Computed values

Within LAK, luzonite-type InGa3P4 [P-43m] is found to have a reciprocal of the direction-averaged inverse hole effective mass of 0.246 m0 and a mixing enthalpy with respect to F4̄3m InP and F4̄3m GaP of 28.30 meV atom⁻¹. B1 magnesium selenide was studied in DFT-PBE, where its reciprocal of the direction-averaged inverse hole effective mass equals 0.355 m0. antifluorite dilithium selenide [#225] was studied in DFT-PBEsol, where its reciprocal of the direction-averaged inverse hole effective mass equals 0.558 m0, its arithmetic mean of the Voigt and Reuss shear moduli equals 26.89 GPa, its Young's modulus E in the Hill approximation equals 64.29 GPa, its stiffness matrix element C11 equals 68.30 GPa and its stiffness matrix element C12 equals 18.61 GPa. CaAlSiH [#156] ((0001)-plane biaxial strain: -1%) was studied in DFT-PBEsol (remark: doubtful: the gap is so narrow that the bands may be inverted), where its reciprocal of the direction-averaged inverse hole effective mass equals 0.266 m0. half-Heusler TiNiGe (at 3 gigapascals) was studied in DFT-r2SCAN, where its reciprocal of the direction-averaged inverse hole effective mass equals 0.801 m0. Within GLLB-SC, ordered Mg₃Sb₀.₅As₁.₅ [#8] is found to have a reciprocal of the direction-averaged inverse hole effective mass of 0.245 m0. Within AM05, delafossite CuLaO₂ (remark: doubtful) is found to have a reciprocal of the direction-averaged inverse hole effective mass of 1.864 m0. Within DFT (LDA), ordered Cd₀.₅Zn₀.₅S [#115] (at 0.5 gigapascals) is found to have a reciprocal of the direction-averaged inverse hole effective mass of 0.298 m0. Within DFT-PBEsol, KAs4O6Cl [P6/mmm] (remark: doubtful) is found to have a reciprocal of the direction-averaged inverse hole effective mass of 1.304 m0. Within LDA (VWN), MgZnSSe [#156] (at 6 gigapascals) is found to have a reciprocal of the direction-averaged inverse hole effective mass of 0.508 m0. Within DFT (LDA), rutile-type silicon dioxide is found to have a reciprocal of the direction-averaged inverse hole effective mass of 1.241 m0. Within DFT-PBEsol, LiBeSb [#129] is found to have a reciprocal of the direction-averaged inverse hole effective mass of 0.225 m0, an arithmetic mean of the Voigt and Reuss shear moduli of 23.28 GPa, a Young's modulus E in the Hill approximation of 59.28 GPa, a stiffness matrix element C11 of 122.0 GPa and a stiffness matrix element C12 of 8.72 GPa. Within r2SCAN+rVV10, ScYN₂ [#160] (remark: doubtful) is found to have a reciprocal of the direction-averaged inverse hole effective mass of 1.589 m0. zinc-blende AlP [F-43m] (+2.4% uniaxial strain along [001], other dimensions held) was studied in DFT-PBEsol, where its reciprocal of the direction-averaged inverse hole effective mass equals 0.336 m0, its energy relative to the unstrained structure equals 4.627 meV atom⁻¹ and its uniaxial stress σ (positive in tension) equals 3.029 GPa. half-Heusler TiNiSi was studied in SCAN, where its reciprocal of the direction-averaged inverse hole effective mass equals 1.039 m0. Within WC, cubic boron monophosphide is found to have a reciprocal of the direction-averaged inverse hole effective mass of 0.282 m0. Within DFT (LDA), zinc(II) selenide (uniaxial strain ε = -1% along [001]) is found to have a reciprocal of the direction-averaged inverse hole effective mass of 0.197 m0. Experimentally, unstrained ZnSe (F-43m) has a hole mass of 0.6 m_e (density-of-states). dicopper oxide [#224] ((001)-plane biaxial strain: -1%) was studied in WC, where its reciprocal of the direction-averaged inverse hole effective mass equals 0.374 m0, its energy relative to the unstrained structure equals 0.461 meV atom⁻¹ and its mean in-plane stress (negative in compression) equals -0.408 GPa. Experiment gives unstrained Cu2O (Pn-3m) a hole mass of 0.7 m_e. ordered AlSb₀.₇₅As₀.₂₅ [#215] was studied in DFT (LDA), where its reciprocal of the direction-averaged inverse hole effective mass equals 0.189 m0, its arithmetic mean of the Voigt and Reuss shear moduli equals 34.36 GPa, its Young's modulus E in the Hill approximation equals 86.57 GPa, its frequency of the highest optical mode at Γ in the computed cell equals 359.7 1/cm, its mixing enthalpy with respect to F4̄3m AlAs and F4̄3m AlSb equals 23.46 meV atom⁻¹ and its VRH Poisson's ratio equals 0.260. Within DFT-PBEsol, InGa2P3 [I-4m2] (on the lattice of InAl2P3) is found to have a reciprocal of the direction-averaged inverse hole effective mass of 0.176 m0. rock salt lithium chloride was studied in PBE+SOC (remark: doubtful), where its reciprocal of the direction-averaged inverse hole effective mass equals 1.153 m0. Within DFT-PBE, Ca₄S₃O [#221] is found to have a reciprocal of the direction-averaged inverse hole effective mass of 0.793 m0, an arithmetic mean of the Voigt and Reuss shear moduli of 43.97 GPa, a Young's modulus E in the Hill approximation of 106.8 GPa, a frequency of the highest optical mode at Γ in the computed cell of 289.1 1/cm, a VRH Poisson's ratio of 0.215 and a polycrystalline longitudinal sound velocity of 6.761 km/s. Within DFT-r2SCAN, Ba₂AsCl [#166] (remark: doubtful) is found to have a reciprocal of the direction-averaged inverse hole effective mass of 1.515 m0. Within LAK, magnesia ((111)-plane biaxial strain: -1.2%) is found to have a reciprocal of the direction-averaged inverse hole effective mass of 0.917 m0, an energy relative to the unstrained structure of 4.000 meV atom⁻¹ and a mean in-plane stress (negative in compression) of -5.453 GPa.